Computed values

Q: What does r2SCAN+SOC give for the (11-20) surface of CsNdS2 (space group R-3m) (4.2 Å film)?
A: The net spin moment is 0.75 μB per atom.

Q: What does r2SCAN give for CoPtPdNi (space group I-4m2) (remark: doubtful: the cell isn't fully relaxed)?
A: The net spin moment is 0.93 μB per atom.

Q: What does HISS give for a (100) slab of Co3Pt4Ni (space group I4/mmm) (9.4 Å thick film)?
A: The net spin moment is 1.22 μB per atom.

Q: What does HSE12 give for a (100) slab of Sr2Cu2CoO2S2 (space group I4/mmm) (5.7 Å thick film)?
A: The net spin moment is 0.33 μB per atom.

Q: What does rVV10 give for an isolated sheet of MnS6F2 (space group C2/m) (1L) (remark: not the ground state)?
A: The net spin moment is 0.56 μB per atom.

Task: estimate the r2SCAN result for a (110) slab of Hf2MnIr (space group P4/mmm) (6.7 Å thick film).
Answer: net spin moment 0.67 μB per atom

Task: estimate the PBEsol result for Sc2Zr2Ti3MnP4 (space group Cmm2).
Answer: net spin moment 0.06 μB per atom

Q: What does SCAN+rVV10 give for the (10-11) surface of MgMn2F6 (space group R-3) (9.2 Å film)?
A: The net spin moment is 1.11 μB per atom.

Task: estimate the LDA (VWN) result for a (110) slab of DyHg (space group Pm-3m) (5.2 Å thick film).
Answer: net spin moment 2.30 μB per atom

Q: What does PBEsol give for a (110) slab of uranium monoantimonide (USb) (space group Pm-3m) (15.6 Å thick film)?
A: The net spin moment is 1.44 μB per atom.

Q: What does r2SCAN give for a (100) slab of YScCr2O8 (space group I-4m2) (10.4 Å thick film)?
A: The net spin moment is 0.17 μB per atom.

Task: estimate the HSEsol result for a (100) slab of V2Se3 (space group P-1) (12.3 Å thick film) (remark: not the ground state).
Answer: net spin moment 0.80 μB per atom

Q: What does LDA+U give for CsRbCdNiF6 (space group F-43m) (remark: not the ground state)?
A: The net spin moment is 0.20 μB per atom.

Task: estimate the r2SCAN+rVV10 result for V2TiMoO8 (space group Cmm2).
Answer: net spin moment 0.33 μB per atom

Task: estimate the PBEsol result for a (110) surface slab of Co5Pt4 (~11 Å thick ({100} of the parent cubic lattice), outermost Co replaced by Ni).
Answer: net spin moment 1.06 μB per atom

Q: What does PBEsol give for an isolated sheet of vanadium trichloride (VCl3) (space group P-31m) (2-layer)?
A: The net spin moment is 0.50 μB per atom.

Task: estimate the HSE06 result for a (100) slab of Fe2Co5Si (space group Pbam) (12.0 Å thick film).
Answer: net spin moment 1.86 μB per atom

Q: What does HSEsol give for a (0001) slab of triiron silicide (Fe3Si) (space group P6_3/mmc) (8.1 Å thick film)?
A: The net spin moment is 2.02 μB per atom.

Q: What does HSEsol give for the (100) surface of CaCoMnGe2 (space group I-4m2) (7.9 Å film)?
A: The net spin moment is 1.02 μB per atom.

Q: What does HSE06 give for La2NiTiO6 (space group R-3) (remark: not the ground state)?
A: The net spin moment is 0.20 μB per atom.

Task: estimate the PBEsol result for a (110) surface slab of V2Ga (thickness: approx. 11 Å).
Answer: net spin moment 0.30 μB per atom

Q: What does r2SCAN give for Co3Pt2Ni4 (space group C2/m)?
A: The net spin moment is 1.05 μB per atom.

Q: What does PBEsol give for La4FeNiO8 (space group C2/m)?
A: The net spin moment is 0.28 μB per atom.

Q: What does HISS give for a (110) slab of Zr3Fe2Ir (space group P4/mmm) (4.5 Å thick film) (remark: doubtful)?
A: The net spin moment is 0.39 μB per atom.

Q: What does HSE06 give for a (100) slab of KGdTe4 (space group P4/nbm) (10.1 Å thick film)?
A: The net spin moment is 1.17 μB per atom.

Q: What does PBEsol give for the (100) surface of FePt (space group C2/m) (13.0 Å film)?
A: The net spin moment is 1.64 μB per atom.

Task: estimate the MS-PBEl result for a (110) slab of Mn2AlSi (space group P4/mmm) (8.1 Å thick film).
Answer: net spin moment 1.16 μB per atom

Task: estimate the PBEsol result for a (100) slab of Co3Pt (space group I4/mmm) (5.4 Å thick film).
Answer: net spin moment 1.49 μB per atom

Q: What does HSE06 give for a (11-20) slab of NiPtO3 (space group R-3) (5.1 Å thick film) (remark: not the ground state)?
A: The net spin moment is 0.40 μB per atom.

Q: What does HSE06 give for a (0001) film of Co3Pd (about 8 Å thick)?
A: The net spin moment is 1.63 μB per atom.

Q: What does PBEsol give for PdNi4 (space group I4/m)?
A: The net spin moment is 0.58 μB per atom.

Q: What does r2SCAN give for CuPdCo8Ni (space group Cm)?
A: The net spin moment is 1.44 μB per atom.